Calculated properties

| Compound | Space group | Functional | Result |
|---|---|---|---|
| Gd<sub>2</sub>YN<sub>3</sub> | P-3m1 | r²SCAN | nearest neighbours (Y–N) 2.46 Å; nearest neighbours (Gd–N) 2.48 Å |
| ScAg<sub>8</sub> | I4/mmm | r²SCAN | nearest neighbours (Ag–Ag) 2.90 Å; nearest neighbours (Sc–Ag) 2.92 Å |
| Sr<sub>2</sub>PdPtAl<sub>4</sub> | Amm2 | r²SCAN | nearest neighbours (Pt–Al) 2.54 Å; nearest neighbours (Pd–Al) 2.56 Å; nearest neighbours (Sr–Pd) 3.08 Å; nearest neighbours (Sr–Pt) 3.09 Å |
| Sr4CaFe2O6S2 | P-4m2 | r²SCAN | nearest neighbours (Fe–O) 1.90 Å; nearest neighbours (Sr–O) 2.46 Å; nearest neighbours (Ca–S) 2.71 Å |
| Sr<sub>2</sub>CdPtO<sub>6</sub> | P2<sub>1</sub>/c | r²SCAN | nearest neighbours (Pt–O) 1.95 Å; nearest neighbours (Cd–O) 2.23 Å; nearest neighbours (Sr–O) 2.48 Å |
| K<sub>3</sub>La(BO<sub>3</sub>)<sub>2</sub> | Pnnm | r²SCAN | nearest neighbours (B–O) 1.38 Å; nearest neighbours (La–O) 2.39 Å; nearest neighbours (K–O) 2.74 Å |
| ScFe2Si2 | Pbcm | r²SCAN | nearest neighbours (Fe–Si) 2.26 Å; nearest neighbours (Sc–Si) 2.73 Å |
| SrEuAsBr | R3m | r2SCAN+rVV10 | nearest neighbours (Eu–As) 2.99 Å; nearest neighbours (Sr–As) 3.05 Å; nearest neighbours (Eu–Br) 3.28 Å |